Calculated properties

We ran HSE12s on the Hf2Ni3CuAl2 (11-20) surface (P3m1, No. 156) (6.1 Å film) and found that its WF is 4.5 eV.
We ran r²SCAN+D3(BJ) on a sheet of In3GaSe3S (Pmc21) (2 layers) (remark: doubtful) and found that its EA is 4.4 eV.